DFT results

Task: estimate the DFT-r2SCAN result for a neutral P-on-Al antisite (site 2 of 2) in InAl4P2As3 (I-4m2) (30-atom host supercell).
Answer: theoretical largest energy gap near the Fermi level 0.636 eV and theoretical occupied-unoccupied gap 0.207 eV

As measured, undoped ZnGeN2 (Pna21) has a band gap of 3.2 eV.
Q: What does B3PW91 give for vanadium replacing Ge in orthorhombic zinc germanium dinitride (on 1 of 8 sublattice sites) (remark: doubtful)?
A: The theoretical largest energy gap near the Fermi level is 2.653 eV.

Q: What does vdW-DF-cx give for LaCuSe2 (lanthanum copper selenide) (P21/c)?
A: The theoretical largest energy gap near the Fermi level is 0.946 eV and the theoretical occupied-unoccupied gap is 0.946 eV.

Q: What does DFT-HSE06 give for a neutral Fe-on-Rh antisite in Ca3RhFeO6 (calcium rhodium iron oxide) (R-3c) (44-atom host supercell)?
A: The theoretical largest energy gap near the Fermi level is 2.521 eV, the theoretical occupied-unoccupied gap is 2.521 eV, the total spin magnetic moment of the cell is 25 Bohr magnetons and the largest atomic spin magnetic moment is 4.102 Bohr magnetons.

Q: What does DFT-r2SCAN give for the neutral Se vacancy (site 4 of 7) in HfSn3SSe7 (P3m1) (36-atom host supercell)?
A: The theoretical largest energy gap near the Fermi level is 0.575 eV and the theoretical occupied-unoccupied gap is 0.575 eV.

In experiments on undoped Mg2SiO4 (forsterite, Pnma), the optical gap is 7.5 eV (single crystal, onset of absorption, possibly excitonic, band gap may be higher, optical transmission).
Q: What does DFT-HSE06 give for Ga substituting for Si in wadsleyite (Mg2SiO4) (Imma) (1 in 4)?
A: The theoretical largest energy gap near the Fermi level is 4.497 eV, the theoretical occupied-unoccupied gap is 1.669 eV, the total spin magnetic moment of the cell is 1 Bohr magnetons and the largest atomic spin magnetic moment is 0.766 Bohr magnetons.

Task: estimate the r2SCAN+D3(BJ) result for ordered Rb0.5Li0.5Cl (Cmcm).
Answer: theoretical largest energy gap near the Fermi level 5.960 eV and theoretical occupied-unoccupied gap 5.960 eV

When undoped AlN (zincblende, F-43m) is measured, the band gap is 5.34 eV.
Q: What does DFT-HSE06 give for Hf substituting for Al in AlN (F-43m) (3.7% Hf)?
A: The theoretical largest energy gap near the Fermi level is 4.327 eV and the theoretical occupied-unoccupied gap is 0.000 eV.